Calculated properties

Within HSE06 on r2SCAN+rVV10 geometries, the 180° domain wall on (010) in polar orthorhombic (Pca21) HfO2 (with the tetragonal pattern kept and the polar layers shifted by half a cell, strained across the polar axis by 0% along a and -1.5% along b) (remark: not checked against measurements) is found to have a domain wall energy density of 383.3 mJ/m² and a barrier to translate the whole wall by one step with each O remaining in its original cation tetrahedron of 43.8 mJ/m².
Within r2SCAN + T-matrix and Boltzmann transport, a Zn-for-Al substitution in AlSb (space group F-43m, no. 216) (charge -1, defect conc. 1E20 cm-3, w/o free-carrier scattering) (remark: this method missed its lab check on dopants that give free carriers; the defect's scattering is probably a little low) is found to have a suppression of the phonon thermal conductivity at 300 K of 37 % and a 300 K thermal resistivity rise due to defects of 9.2 m K/kW.